First-principles data

Tb2ErNi2 (space group C2/m) was studied in r²SCAN (remark: 4f moments left out), where its net magnetic moment μ equals 0.05 Bohr magnetons per atom.